Calculated properties

According to HSE06, Pb substituting for In (site 4 of 6) in Au5Ag2In6Sb2 (P1) (1 in 12) has a substitution energy of 0.4 eV.
At the r²SCAN+SOC level, I substituting for Te (site 1 of 2) in Y8BTe4Se3 (R-3m) (1 in 8) (remark: doubtful: it includes the strain energy of another functional's geometry) shows a substitution energy of 0.6 eV.
At the PET-OMAD-S (machine-learned potential) level, an yttrium dopant on a barium site (Y(Ba)) (18-fold site) in Ba3Ir4Ge16 (Fmmm) (site fraction 1/6) shows a substitution energy of 0.6 eV.
At the MACE-MPA-0 (machine-learned potential) level, a calcium dopant on a barium site (Ca(Ba)) in Ba2Au (I4/mmm) (site fraction 1/18) shows a substitution energy of 0.1 eV.
At the GGA-PBEsol level, a tin dopant on a gallium site (Sn(Ga)) in GaBPAs (R3m) ((0001) biaxial strain ε∥ = -1.2% (ordered-cell indexing), 1 of 7 sublattice sites) (remark: doubtful) shows a substitution energy of 1.9 eV.
According to MACE-MPA-0 (machine-learned potential), a mercury dopant on a cadmium site (Hg(Cd)) (next to 1 S and 3 Se) in ordered Mg0.5Cd0.5S0.75Se0.25 (P3m1) (site fraction 1/8) has a substitution energy of 0.9 eV.
According to GGA-PBEsol, a selenium dopant on a cadmium site (Se(Cd)) in Cu2CdSnTe4 (I-42m) (site fraction 1/4) has a substitution energy of 1.7 eV.
According to GGA-PBEsol, a nitrogen dopant on an oxygen site (N(O)) (site 4 of 4) in BaSnTi2O6 (P4mm) (site fraction 1/24) has a substitution energy of 4.6 eV.
At the r²SCAN level, a mercury dopant on an indium site (Hg(In)) in YTl2InBr6 (R3) (site fraction 1/4) (remark: doubtful: a missing or small moment may come from starting with too little spin, or none) shows a substitution energy of 1.4 eV.
According to GGA-PBEsol, a manganese dopant on a ruthenium site (Mn(Ru)) in fcc RuH (site fraction 1/16) has a substitution energy of -0.4 eV.
At the r²SCAN+D3(BJ) level, a nitrogen dopant on an oxygen site (N(O)) (site 4 of 8) in ordered Hf0.75Ti0.25O2 (Pm) (site fraction 1/32) (remark: doubtful: it includes the strain energy of another functional's geometry) shows a substitution energy of 5.0 eV.
At the r²SCAN+rVV10 level, a scandium dopant on a niobium site (Sc(Nb)) (site 1 of 5) in TiNb10 (C2/m) (site fraction 1/30) shows a substitution energy of 0.5 eV.
According to GGA-PBEsol, an iron dopant on a cobalt site (Fe(Co)) (12-fold site) in GdCo9Si2 (I41/amd) (site fraction 1/18) has a substitution energy of -0.1 eV.
According to r²SCAN+SOC, a silver dopant on a platinum site (Ag(Pt)) in Pt2CuIn4 (R-3m) (site fraction 1/8) has a substitution energy of 1.4 eV.
At the rMS-RPBEl level, In substituting for Si in RuNi3Si8 (Fmmm) (1 in 16) (remark: doubtful: it includes the strain energy of another functional's geometry) shows a substitution energy of 1.3 eV.
According to r²SCAN, Ga substituting for Sn (3-fold site) in SnSTe (R3m) (1 in 8) has a substitution energy of 0.0 eV.
According to HSE06, a tin dopant on an arsenic site (Sn(As)) (site 4 of 4) in In2Ga3AlAs6 (Pmm2) (site fraction 1/12) (remark: doubtful: it includes the strain energy of another functional's geometry) has a substitution energy of 1.7 eV.
According to HSE06, Pb substituting for Al (13-fold site) in Mn2FeAl3 (P4/mmm) (1 in 12) (remark: doubtful: it includes the strain energy of another functional's geometry) has a substitution energy of 2.4 eV.
At the r²SCAN+SOC level, a germanium dopant on a gallium site (Ge(Ga)) in Zr2InGa2 (P4/mbm) (site fraction 1/12) (remark: doubtful: it includes the strain energy of another functional's geometry) shows a substitution energy of 0.1 eV.
At the MACE-MPA-0 (machine-learned potential) level, an antimony dopant on a molybdenum site (Sb(Mo)) in ordered W0.75Mo0.25S0.75Se1.25 (Pm) (site fraction 1/4) (remark: doubtful: it includes the strain energy of another functional's geometry) shows a substitution energy of 4.2 eV.
At the r²SCAN level, Sn substituting for Bi in KBiO2 (C2/c) (1 in 8) shows a substitution energy of 0.1 eV.
According to SevenNet-l3i5 (machine-learned potential), an arsenic dopant on a sulfur site (As(S)) (site 1 of 5) in ZrSn3S5Te3 (P3m1) (site fraction 1/15) (remark: doubtful: it includes the strain energy of another functional's geometry) has a substitution energy of 0.9 eV.
At the r²SCAN level, a lithium dopant on a zinc site (Li(Zn)) (site 5 of 7) in MgHfZn11 (P-1) (site fraction 1/22) shows a substitution energy of -0.2 eV.
At the r²SCAN+rVV10 level, a vanadium dopant on a strontium site in tetragonal SrTiO3 (site fraction 1/8) shows a substitution energy of 5.3 eV.
According to PET-OMat-S (machine-learned potential), As substituting for Se in RbAg3Se2 (P-3m1) (1 in 12) has a substitution energy of 1.7 eV.
According to GGA-PBEsol, a molybdenum dopant on an iron site (Mo(Fe)) in MnFe3Si4 (R3) (site fraction 1/12) has a substitution energy of 1.1 eV.
According to OFR2, a lithium dopant on a palladium site (Li(Pd)) (next to 3 Ca and 6 In) in CaPdIn (P31m) (site fraction 1/9) (remark: doubtful: it includes the strain energy of another functional's geometry) has a substitution energy of 1.2 eV.
At the SevenNet-l3i5 (machine-learned potential) level, a nitrogen dopant on an oxygen site (N(O)) (site 1 of 4) in SrSnO3 (C2221) (site fraction 1/24) shows a substitution energy of 4.6 eV.
According to r²SCAN, a silicon dopant on a titanium site (Si(Ti)) in 1T-TiS2 (site fraction 1/9) (remark: doubtful: it includes the strain energy of another functional's geometry) has a substitution energy of 3.1 eV.
According to GGA-PBEsol, a cadmium dopant on a copper site (Cd(Cu)) in SrAu4CuGa2 (R-3m) (site fraction 1/4) has a substitution energy of 0.0 eV.
At the r²SCAN+rVV10 level, Mo substituting for Cr in SrMnCr2O8 (P-3) (1 in 6) (remark: not the ground state) shows a substitution energy of -0.9 eV.
At the AM05 level, a barium dopant on a rubidium site (Ba(Rb)) in Rb2TeO2F4 (I4/m) (site fraction 1/8) (remark: doubtful: it includes the strain energy of another functional's geometry) shows a substitution energy of -1.7 eV.